Calculated properties

DD-r2SCANH with spin-orbit coupling predicts that CaCuP in P6<sub>3</sub>/mmc has an excess of the least direct gap over the band gap by DD-r2SCANH of 1.00 eV. HSE06 predicts that PdSeS in Pc has a calculated band gap of 1.3 eV. Measurements on PdSeS (PdS2 type) find a band gap of 0.65 eV. r2SCAN+rVV10 predicts that CsCrF<sub>3</sub> in I4/mcm has a net magnetic moment of 0.0 μB per atom. r2SCAN gives La2Os2I in P63/mmc a net magnetic moment of 0.0 μB per atom.